Pca2₁ Hf0.5Zr0.5O2 with an uncompensated oxygen-vacancy concentration of 1.56% of the O sublattice, (111) film at -2% biaxial strain, one quasi-random Hf16Zr16O63 cell, single domain, axis 1 the long one and 3 along the polarization as counted from fluorite by GGA-PBEsol (remark: not checked against measurements) -> e33 piezoelectric coefficient -2.07 C/m², e31 piezoelectric coefficient -1.17 C/m², e32 piezoelectric coefficient -1.67 C/m², e15 piezoelectric coefficient -0.16 C/m², e24 piezoelectric coefficient 0.77 C/m²
non-crystalline HfO2 layer over a non-crystalline InGa3Zn2O8 underlayer, Ga atom (bonded to 4 O at 1.84 to 1.87 Å; 3.9 Å into the amorphous InGa3Zn2O8 from the interface) in a stack by r²SCAN ΔSCF on HSE06 geometries (remark: atoms' shifts narrowly missed their lab check; one small model of the interface) -> Ga 2p chemical shift from the average binding energy in the bulk-like region of the amorphous InGa3Zn2O8 -0.44 eV
initially bare W(110), after adsorbing 21.2 H per nm², removal of one surface atom as W(g), 0.85 nm² cell by r²SCAN+rVV10 (remark: not checked against measurements; an upper bound) -> removal energy at the easiest site found, with any ligands taken from the surface 9.08 eV
amorphous In-Zn oxide (In:Zn = 1:3), O atom (bonded to 3 In and 1 Zn; 3.97 Å from the defect) at an O vacancy holding one H (charge -1; as H on metal; the missing O was bonded to 2 In and 2 Zn; nearest metals Zn at 1.8 Å, In at 2.0 Å, In at 2.3 Å, Zn at 2.4 Å and Zn at 3.3 Å) by LAK on r²SCAN geometries (remark: such values missed their lab check; a learned potential made the glass; it may ionize in a larger cell; metals trap two of the electrons, and in HSE06 such forms are almost never as stable as charge +1) -> ¹⁷O quadrupolar coupling constant C_Q 1.74 MHz
β-Ga2O3 (space group C2/m), N(i), net spin 0 μB at charge +3 and 1 μB at charge +2, in a metastable form at charge +3 by r²SCAN (remark: the same atoms are lower as another defect; from an extrapolated curve; such barriers missed their lab check, and real ones can be far lower) -> classical electron capture barrier at charge +3 from the configuration coordinate diagram 0.20 eV
Si(100)-(2×1) slab fully H-capped at the dimers, one H per dimer atom, etch step (*Si)2(*SiH)SiH + H2O(g) → (*Si)2SiH(OH) + *SiH2 (H2O breaking the Si-Si dimer bond), 1.18 nm² cell by r²SCAN+rVV10 (remark: not checked against measurements) -> initial-state adsorption energy E_ads (negative values indicate binding) -0.25 eV, energy of reaction, separated reactants to product -0.78 eV, energy change of reaction from isolated reactants to product, best site found -0.84 eV
α-Al2O3, Ru(Al), in its lowest form at each charge by HSE (remark: not checked against measurements) -> minimum eigenvalue of the elastic dipole tensor P(q = -1), electron chemical potential at the VBM (positive for a defect that expands the host) 7.4 eV, middle of the three eigenvalues of the elastic dipole P, charge state q = -1, Fermi level pinned at the VBM, P > 0 for expansion 15.6 eV, largest principal value of the elastic dipole tensor in charge state -1 with the Fermi level at the VBM (positive for lattice expansion) 15.6 eV
the third transition state in the aqueous cleavage of the Si-N bond of Si(OH)3-NHSiH3 (a cluster model of silicon nitride) by NH2O⁻, 3 further explicit waters, etchant at 1 mol/L, associative path; at this point: Si-N breaks and H transfer by B3LYP-D4/C-PCM -> length of the Si–N bond to the leaving group 2.137 angstrom, abs(ν_imag) 811 1/cm